Simulation summary

Formula & Symmetry & Case & Method & Remark & Result \\
\hline
TiO₂ in the rutile structure with Ti partially replaced by Al and Ta (1 and 1, respectively, in 16 formula units) & - & lowest arrangement found, stress-free, space group Fmmm & r²SCAN+rVV10 & not checked against measurements & average length of the bonds to titanium 1.953 angstrom; smallest nearest-neighbor distance around Ti 1.896 angstrom; ECN of Ti 5.9; largest titanium shift from the ideal position 0.10 angstrom; average length of the bonds to tantalum 1.979 angstrom; smallest nearest-neighbor distance around Ta 1.971 angstrom \\
3C-SiC & F-43m, #216 & C-site In, charge state +2, 3 unpaired electrons, free-carrier scattering neglected, defect concentration 1 × 10²⁰ cm⁻³ & PBEsol (partly with r²SCAN force constants) + T-matrix and Boltzmann transport & the same calculation in r2SCAN missed its lab check on dopants that give free carriers; the defect's scattering is probably a little low; leaves out scattering by the defect's spin or reorientation; from a small supercell, whose images affect the defect strongly & average inverse relaxation time for phonon-defect scattering at 2 THz (force-constant change ΔK only) 0.30 ns⁻¹; average inverse relaxation time for phonon-defect scattering at 3 THz (force-constant change ΔK only) 1.8 ns⁻¹; average inverse relaxation time for phonon-defect scattering at 4 THz (force-constant change ΔK only) 12 ns⁻¹; average inverse relaxation time for phonon-defect scattering at 6 THz (force-constant change ΔK only) 86 ns⁻¹; average inverse relaxation time for phonon-defect scattering at 8 THz (force-constant change ΔK only) 160 ns⁻¹; average inverse relaxation time for phonon-defect scattering at 12 THz (force-constant change ΔK only) 140 ns⁻¹ \\
gaseous GaMe(vinyl) & - & name: methyl(vinyl)gallium & r²SCAN-D4//ωB97X-D3(BJ) & not checked against measurements & IE_v 7.16 eV; IE_ad 6.05 eV; EA_vert 0.54 eV; EA_adiab 1.04 eV; vertical detachment energy (VDE) of the anion 1.35 eV \\
lone W adatom on a suspended 1H-MoS₂ sheet, one layer thick, where the three S columns around one ring are vacant & - & at the site where it adsorbs & r²SCAN+rVV10 & this method missed its lab check & perpendicular distance from the mid-plane of the sheet 1.37 angstrom \\